Computed values

gaseous Y(OAc)3⁺, doublet, cation of: tris(acetato)yttrium
functional: ωB97X-D3(BJ)
length of the shortest bond between central Y and ligand O: 2.185 Å
center-to-ligand d_max(Y–O): 2.573 Å
O-Y-O bond angle (min.): 47 deg
largest ∠O–Y–O: 176 deg